Relaxed structures from a DFT study of Cd on Si's site at the perfect 60° dislocation in Si (Fd-3m)

They can include metastable forms and reference structures, such as a clean host or a free molecule. Learned potentials proposed many of the starting structures, and made any amorphous part.

The defect in the dipole's cell (CdSi575, charge -2), relaxed in r2SCAN:
576
Lattice="18.2425 -18.9558 -1.0481 21.6862 18.9558 0.6063 0 0 15.3992" pbc="T T T"
Si 17.614 -2.761 -0.06
Si 23.771 -0.403 -0.146
Si 25.904 0.436 -0.134
Si 19.85 -16.2 0.008
Si 22.124 -15.39 0.021
Si 15.465 -3.599 0.007
Si 22.096 -3.558 -0.031
Si 24.301 -2.732 -0.006
Si 15.522 -15.438 0.068
Si 15.664 -13.086 0.133
Si 22.291 -13.024 0.071
Si 17.867 -12.25 0.088
Si 24.558 -12.256 0.111
Si 17.9 -9.891 0.105
Si 24.601 -9.863 0.109
Si 20.108 -9.081 0.082
Si 13.493 -6.839 0.144
Si 20.045 -6.72 0.052
Si 26.843 -6.633 0.125
Si 15.634 -5.952 0.086
Si 22.255 -5.921 0.053
Si 29.091 -3.262 0.146
Si 11.281 -3.182 0.142
Si 13.544 -9.158 0.173
Si 26.853 -9.06 0.168
Si 29.089 -5.729 0.186
Si 11.343 -9.892 0.339
Si 10.875 -0.933 0.328
Si 31.545 -2.61 0.367
Si 9.116 -6.147 0.477
Si 38.813 -0.434 0.516
Si 32.328 -0.324 0.53
Si 6.9 -6.79 0.595
Si 9.124 -3.858 0.586
Si 34.587 0.387 0.553
Si 34.99 2.73 0.727
Si 4.963 -2.738 0.752
Si 30.821 3.826 0.9
Si 33.041 6.756 0.878
Si 5.419 -0.403 0.966
Si 7.692 0.319 1.034
Si 1.148 0.418 0.972
Si 30.822 6.112 0.998
Si 8.399 2.626 1.132
Si 28.596 9.856 1.126
Si 28.707 2.985 1.24
Si 29.154 0.711 1.301
Si 10.834 3.296 1.341
Si 10.84 5.751 1.296
Si 26.471 6.746 1.274
Si 13.082 9.067 1.316
Si 26.41 9.083 1.27
Si 24.286 13.065 1.34
Si 17.671 5.911 1.43
Si 24.303 5.927 1.38
Si 13.088 6.641 1.359
Si 19.883 6.707 1.425
Si 19.829 9.069 1.397
Si 15.335 9.863 1.374
Si 22.04 9.875 1.368
Si 22.08 12.234 1.391
Si 15.381 12.256 1.376
Si 17.651 13.016 1.414
Si 24.432 15.42 1.414
Si 15.612 2.726 1.494
Si 22.308 2.745 1.532
Si 17.821 3.546 1.512
Si 24.465 3.577 1.46
Si 17.824 15.38 1.468
Si 20.1 16.186 1.476
Si 13.959 -0.458 1.675
Si 20.502 -0.415 1.74
Si 16.097 0.388 1.664
Si 27.17 -0.317 1.803
Si 22.67 0.402 1.756
Si 18.791 -15.397 1.948
Si 18.744 -3.569 1.882
Si 25.53 -3.506 1.949
Si 14.362 -2.81 1.926
Si 20.927 -2.759 1.873
Si 16.563 -16.245 1.973
Si 18.955 -13.039 2.003
Si 21.187 -12.23 1.998
Si 21.228 -9.865 2.007
Si 16.802 -9.1 2.036
Si 23.462 -9.075 2.025
Si 16.733 -6.747 2.012
Si 23.416 -6.699 1.989
Si 18.916 -5.928 1.969
Si 25.647 -5.885 2.028
Si 12.349 -3.91 2.046
Si 27.765 -2.624 2.019
Si 14.6 -12.269 2.067
Si 14.62 -9.932 2.094
Si 27.975 -9.911 2.112
Si 30.224 -6.605 2.136
Si 12.427 -6.193 2.121
Si 32.512 -5.877 2.249
Si 10.236 -9.169 2.3
Si 32.644 -3.492 2.293
Si 10.22 -6.867 2.363
Si 34.988 -2.765 2.356
Si 31.266 0.675 2.367
Si 5.851 -5.962 2.543
Si 8.103 -2.949 2.546
Si 35.567 -0.448 2.47
Si 37.814 0.376 2.473
Si 5.914 -3.632 2.643
Si 33.998 3.603 2.674
Si 10.827 -0.9 2.773
Si 31.791 2.93 2.769
Si 34.081 5.935 2.774
Si 2.188 -0.397 2.899
Si 4.466 0.418 2.936
Si 8.549 -0.664 2.954
Si 4.966 2.75 2.994
Si 29.725 6.82 2.965
Si 29.695 9.124 3.027
Si 7.303 3.477 3.059
Si 7.428 5.867 3.093
Si 27.574 5.986 3.192
Si 9.71 6.611 3.197
Si 11.958 9.915 3.22
Si 25.316 9.906 3.192
Si 25.335 12.242 3.241
Si 12.139 2.627 3.321
Si 27.685 3.646 3.267
Si 14.278 5.879 3.304
Si 16.512 6.691 3.342
Si 23.194 6.724 3.304
Si 16.472 9.07 3.308
Si 23.134 9.077 3.283
Si 18.71 9.856 3.321
Si 18.758 12.222 3.335
Si 20.995 13.027 3.327
Si 25.568 2.784 3.399
Si 14.384 3.496 3.382
Si 21.172 3.558 3.436
Si 21.006 5.915 3.354
Si 21.17 15.385 3.39
Si 23.407 16.225 3.368
Si 12.67 0.305 3.5
Si 18.986 2.749 3.457
Si 17.198 -0.424 3.636
Si 19.357 0.401 3.632
Si 23.895 -0.397 3.694
Si 26.06 0.472 3.706
Si 22.097 -3.554 3.819
Si 17.621 -2.766 3.797
Si 24.312 -2.742 3.843
Si 19.856 -16.198 3.862
Si 15.509 -15.44 3.906
Si 22.124 -15.383 3.872
Si 22.292 -13.02 3.921
Si 17.864 -12.253 3.936
Si 20.107 -9.082 3.931
Si 20.046 -6.719 3.899
Si 15.634 -5.959 3.942
Si 22.258 -5.92 3.9
Si 15.475 -3.604 3.852
Si 11.204 -3 3.855
Si 15.657 -13.085 3.972
Si 24.557 -12.254 3.96
Si 17.898 -9.893 3.954
Si 24.6 -9.864 3.958
Si 26.852 -9.066 4.019
Si 13.506 -6.877 4.048
Si 26.839 -6.644 3.975
Si 29.089 -5.757 4.039
Si 29.082 -3.31 3.993
Si 13.548 -9.188 4.051
Si 11.341 -9.911 4.192
Si 31.518 -2.649 4.209
Si 9.124 -6.097 4.315
Si 32.144 -0.332 4.281
Si 6.909 -6.756 4.438
Si 9.116 -3.796 4.41
Si 38.836 -0.446 4.383
Si 34.469 0.395 4.355
Si 4.988 -2.741 4.617
Si 34.97 2.724 4.565
Si 33.032 6.735 4.732
Si 1.144 0.423 4.824
Si 30.824 3.777 4.764
Si 5.52 -0.416 4.858
Si 30.815 6.077 4.852
Si 7.863 0.297 4.972
Si 8.431 2.632 4.993
Si 28.597 9.89 4.972
Si 26.441 6.825 5.082
Si 26.397 9.143 5.098
Si 10.848 3.304 5.199
Si 10.845 5.755 5.151
Si 24.3 5.938 5.223
Si 13.092 6.643 5.21
Si 13.083 9.067 5.166
Si 19.828 9.07 5.246
Si 15.336 9.86 5.226
Si 22.041 9.877 5.215
Si 15.383 12.249 5.229
Si 22.081 12.236 5.241
Si 24.293 13.057 5.192
Si 15.599 2.728 5.34
Si 28.735 2.949 5.257
Si 24.452 3.585 5.309
Si 17.666 5.91 5.28
Si 19.88 6.707 5.274
Si 17.652 13.008 5.265
Si 17.828 15.369 5.32
Si 24.449 15.416 5.274
Si 20.101 16.18 5.327
Si 22.301 2.753 5.371
Si 17.815 3.543 5.359
Si 13.82 -0.503 5.497
Si 15.983 0.377 5.498
Si 20.53 -0.413 5.563
Si 22.693 0.409 5.556
Si 18.749 -3.571 5.735
Si 20.931 -2.759 5.722
Si 27.245 -0.321 5.689
Si 16.553 -16.244 5.814
Si 18.785 -15.401 5.795
Si 21.184 -12.232 5.849
Si 23.415 -6.698 5.839
Si 18.924 -5.929 5.82
Si 12.277 -3.741 5.809
Si 25.535 -3.504 5.801
Si 14.363 -2.811 5.763
Si 18.951 -13.042 5.852
Si 14.615 -12.284 5.921
Si 21.226 -9.866 5.857
Si 16.807 -9.098 5.887
Si 23.462 -9.076 5.875
Si 16.742 -6.743 5.862
Si 12.379 -6.066 5.937
Si 25.649 -5.885 5.88
Si 27.783 -2.638 5.867
Si 14.636 -9.957 5.953
Si 27.976 -9.909 5.964
Si 30.226 -6.611 5.992
Si 10.241 -9.148 6.14
Si 32.513 -5.878 6.1
Si 32.642 -3.493 6.141
Si 10.212 -6.844 6.201
Si 34.983 -2.766 6.198
Si 35.505 -0.439 6.274
Si 37.779 0.377 6.3
Si 31.396 0.644 6.261
Si 5.867 -5.953 6.4
Si 8.165 -2.946 6.42
Si 29.11 0.87 6.397
Si 5.958 -3.62 6.509
Si 34.031 3.611 6.531
Si 31.839 2.933 6.629
Si 34.093 5.94 6.625
Si 2.172 -0.399 6.733
Si 4.428 0.428 6.749
Si 4.967 2.754 6.837
Si 29.717 6.847 6.799
Si 8.752 -0.721 6.913
Si 7.303 3.491 6.901
Si 7.427 5.876 6.94
Si 29.7 9.148 6.865
Si 27.511 6.162 7.019
Si 9.71 6.615 7.048
Si 27.583 3.878 7.053
Si 23.194 6.733 7.149
Si 23.135 9.085 7.132
Si 11.96 9.913 7.074
Si 25.321 9.907 7.054
Si 25.348 12.246 7.099
Si 12.142 2.597 7.181
Si 25.562 2.797 7.237
Si 14.382 3.487 7.236
Si 14.275 5.873 7.158
Si 21.008 5.917 7.201
Si 16.51 6.688 7.194
Si 16.471 9.067 7.16
Si 18.709 9.853 7.173
Si 18.757 12.218 7.188
Si 20.993 13.021 7.178
Si 21.163 15.379 7.241
Si 23.395 16.222 7.211
Si 18.983 2.75 7.303
Si 21.169 3.558 7.282
Si 17.193 -0.419 7.443
Si 12.735 0.28 7.428
Si 19.364 0.401 7.447
Si 23.813 -0.397 7.518
Si 25.957 0.448 7.509
Si 17.612 -2.76 7.639
Si 19.854 -16.202 7.71
Si 22.126 -15.391 7.723
Si 15.464 -3.598 7.706
Si 22.098 -3.554 7.668
Si 24.307 -2.733 7.688
Si 15.524 -15.442 7.762
Si 15.663 -13.089 7.831
Si 22.292 -13.025 7.771
Si 17.865 -12.251 7.786
Si 24.558 -12.258 7.812
Si 17.9 -9.892 7.805
Si 24.601 -9.865 7.81
Si 20.108 -9.081 7.782
Si 13.494 -6.836 7.843
Si 20.047 -6.719 7.751
Si 26.843 -6.639 7.827
Si 15.635 -5.951 7.786
Si 22.258 -5.919 7.751
Si 29.095 -3.297 7.849
Si 11.283 -3.178 7.842
Si 13.546 -9.154 7.871
Si 26.852 -9.064 7.87
Si 29.092 -5.75 7.892
Si 11.346 -9.884 8.035
Si 10.874 -0.93 8.03
Si 31.539 -2.634 8.063
Si 9.117 -6.14 8.177
Si 38.811 -0.437 8.226
Si 32.248 -0.331 8.185
Si 34.528 0.388 8.23
Si 6.9 -6.78 8.296
Si 9.125 -3.853 8.286
Si 34.994 2.721 8.419
Si 4.965 -2.741 8.453
Si 30.819 3.846 8.579
Si 33.043 6.766 8.571
Si 5.422 -0.405 8.669
Si 7.694 0.318 8.736
Si 1.149 0.416 8.677
Si 30.825 6.131 8.684
Si 8.4 2.626 8.834
Si 28.594 9.869 8.827
Si 29.057 0.92 8.856
Si 28.651 3.173 8.955
Si 10.835 3.296 9.042
Si 10.841 5.751 8.997
Si 26.43 6.829 8.985
Si 13.082 9.066 9.019
Si 26.39 9.143 8.979
Si 24.289 13.058 9.042
Si 24.441 3.593 9.146
Si 17.671 5.913 9.13
Si 24.288 5.944 9.074
Si 13.089 6.641 9.061
Si 19.884 6.707 9.124
Si 19.83 9.069 9.097
Si 15.336 9.862 9.079
Si 22.041 9.874 9.068
Si 22.081 12.233 9.091
Si 15.381 12.254 9.084
Si 17.651 13.014 9.117
Si 24.434 15.414 9.115
Si 15.613 2.728 9.193
Si 22.292 2.754 9.222
Si 17.821 3.548 9.21
Si 17.822 15.378 9.172
Si 20.099 16.184 9.179
Si 13.959 -0.457 9.375
Si 20.501 -0.413 9.414
Si 16.097 0.389 9.364
Si 22.667 0.411 9.411
Si 27.183 -0.278 9.457
Si 18.788 -15.398 9.646
Si 18.744 -3.567 9.58
Si 25.54 -3.484 9.647
Si 14.362 -2.808 9.626
Si 20.927 -2.756 9.568
Si 16.559 -16.247 9.67
Si 18.954 -13.038 9.701
Si 21.187 -12.228 9.697
Si 21.23 -9.862 9.706
Si 16.803 -9.099 9.735
Si 23.465 -9.068 9.724
Si 16.734 -6.745 9.711
Si 23.421 -6.689 9.688
Si 18.917 -5.926 9.668
Si 25.654 -5.869 9.727
Si 12.35 -3.907 9.745
Si 27.781 -2.592 9.705
Si 14.601 -12.268 9.763
Si 14.62 -9.93 9.792
Si 27.975 -9.911 9.815
Si 30.223 -6.606 9.846
Si 12.429 -6.19 9.82
Si 10.239 -9.163 9.998
Si 32.509 -5.872 9.957
Si 32.632 -3.484 10.002
Si 31.178 0.714 9.999
Si 10.222 -6.862 10.062
Si 34.977 -2.764 10.057
Si 5.851 -5.962 10.248
Si 8.104 -2.949 10.248
Si 35.514 -0.44 10.156
Si 37.78 0.376 10.167
Si 5.915 -3.632 10.347
Si 31.799 2.938 10.434
Si 34.004 3.606 10.356
Si 10.829 -0.9 10.476
Si 34.081 5.937 10.464
Si 2.191 -0.4 10.6
Si 4.468 0.417 10.637
Si 8.551 -0.665 10.656
Si 4.967 2.75 10.695
Si 29.727 6.831 10.656
Si 29.698 9.133 10.724
Si 7.303 3.477 10.761
Si 7.428 5.867 10.794
Si 27.621 3.768 10.946
Si 27.543 6.085 10.889
Si 9.71 6.61 10.899
Si 11.958 9.915 10.926
Si 25.31 9.918 10.918
Si 12.141 2.627 11.022
Si 14.28 5.878 11.006
Si 16.514 6.69 11.044
Si 23.19 6.726 11.007
Si 16.474 9.068 11.011
Si 23.131 9.079 10.987
Si 18.712 9.853 11.023
Si 18.76 12.219 11.037
Si 25.333 12.25 10.955
Si 20.997 13.024 11.029
Si 25.538 2.821 11.084
Si 14.386 3.495 11.083
Si 21.167 3.558 11.136
Si 21.004 5.916 11.056
Si 21.171 15.382 11.091
Si 23.409 16.221 11.069
Si 12.672 0.305 11.202
Si 18.984 2.749 11.156
Si 17.207 -0.422 11.331
Si 19.37 0.403 11.323
Si 25.997 0.504 11.331
Si 23.855 -0.382 11.35
Si 22.1 -3.547 11.516
Si 17.623 -2.765 11.496
Si 24.311 -2.721 11.535
Si 19.852 -16.198 11.56
Si 15.504 -15.438 11.6
Si 22.121 -15.381 11.571
Si 22.291 -13.019 11.62
Si 17.864 -12.251 11.633
Si 20.109 -9.079 11.629
Si 20.049 -6.715 11.597
Si 15.635 -5.957 11.641
Si 22.26 -5.913 11.598
Si 15.477 -3.602 11.551
Si 11.205 -3.002 11.556
Si 15.657 -13.082 11.669
Si 24.556 -12.251 11.659
Si 17.9 -9.89 11.653
Si 24.601 -9.86 11.658
Si 26.851 -9.059 11.719
Si 13.507 -6.876 11.746
Si 26.838 -6.634 11.676
Si 29.083 -5.739 11.742
Si 29.075 -3.282 11.693
Si 13.55 -9.186 11.75
Si 11.343 -9.91 11.889
Si 31.501 -2.615 11.914
Si 9.125 -6.099 12.016
Si 32.048 -0.272 11.976
Si 6.91 -6.76 12.141
Si 9.117 -3.798 12.111
Si 38.822 -0.443 12.071
Si 34.417 0.41 12.053
Si 4.989 -2.741 12.319
Si 34.96 2.734 12.26
Si 30.842 3.775 12.427
Si 33.038 6.736 12.426
Si 1.135 0.423 12.516
Si 30.82 6.076 12.536
Si 5.522 -0.416 12.559
Si 7.864 0.296 12.673
Si 8.432 2.632 12.694
Si 28.599 9.884 12.677
Si 28.745 2.925 12.767
Si 26.443 6.82 12.821
Si 26.4 9.141 12.822
Si 10.849 3.303 12.9
Si 10.846 5.754 12.851
Si 24.297 5.94 12.929
Si 13.092 6.642 12.911
Si 13.083 9.067 12.868
Si 19.829 9.067 12.949
Si 15.336 9.861 12.928
Si 22.041 9.874 12.921
Si 22.082 12.234 12.944
Si 15.382 12.252 12.932
Si 24.292 13.06 12.904
Si 15.602 2.725 13.041
Si 24.442 3.587 13.016
Si 17.668 5.906 12.982
Si 19.882 6.703 12.979
Si 17.652 13.01 12.965
Si 17.824 15.372 13.018
Si 24.449 15.417 12.979
Si 20.098 16.181 13.024
Si 22.293 2.754 13.075
Si 17.818 3.539 13.062
Si 13.827 -0.504 13.197
Si 15.993 0.376 13.198
Si 20.537 -0.409 13.262
Si 26.973 -0.298 13.347
Si 22.7 0.413 13.257
Si 18.753 -3.567 13.434
Si 20.935 -2.755 13.421
Si 16.542 -16.242 13.512
Si 18.779 -15.4 13.493
Si 21.183 -12.231 13.548
Si 23.417 -6.689 13.539
Si 18.928 -5.924 13.519
Si 12.277 -3.746 13.51
Si 25.534 -3.474 13.497
Si 14.363 -2.814 13.463
Si 18.949 -13.041 13.551
Si 14.633 -12.262 13.62
Si 21.227 -9.863 13.557
Si 16.815 -9.088 13.586
Si 23.463 -9.07 13.574
Si 16.746 -6.736 13.562
Si 12.377 -6.072 13.637
Si 25.651 -5.869 13.58
Si 27.776 -2.571 13.556
Si 14.646 -9.941 13.653
Si 27.976 -9.906 13.662
Si 30.223 -6.6 13.691
Si 10.238 -9.161 13.839
Si 32.509 -5.863 13.797
Si 32.636 -3.473 13.839
Si 10.21 -6.854 13.901
Si 34.98 -2.759 13.896
Si 35.492 -0.431 13.962
Si 37.771 0.38 13.989
Si 31.589 0.771 14.048
Si 5.867 -5.956 14.102
Si 8.165 -2.949 14.12
Cd 29.121 0.694 14.057
Si 5.958 -3.622 14.21
Si 34.07 3.66 14.23
Si 31.876 3.034 14.328
Si 34.115 5.975 14.326
Si 2.168 -0.395 14.427
Si 4.425 0.43 14.445
Si 4.965 2.756 14.535
Si 29.728 6.817 14.497
Si 8.752 -0.723 14.613
Si 7.302 3.492 14.6
Si 7.427 5.878 14.638
Si 29.698 9.124 14.565
Si 27.65 3.71 14.706
Si 27.554 6.036 14.702
Si 9.71 6.617 14.746
Si 23.137 9.08 14.837
Si 11.959 9.92 14.772
Si 25.325 9.899 14.772
Si 25.349 12.241 14.808
Si 12.143 2.595 14.88
Si 25.559 2.78 14.937
Si 14.383 3.485 14.936
Si 14.276 5.871 14.858
Si 21.012 5.912 14.907
Si 16.51 6.685 14.894
Si 23.199 6.726 14.86
Si 16.471 9.064 14.859
Si 18.708 9.852 14.873
Si 18.756 12.218 14.886
Si 20.991 13.022 14.878
Si 21.162 15.38 14.938
Si 23.392 16.227 14.91
Si 18.987 2.747 15.009
Si 21.174 3.553 14.993
Si 17.203 -0.419 15.147
Si 12.736 0.277 15.126
Si 19.378 0.4 15.156
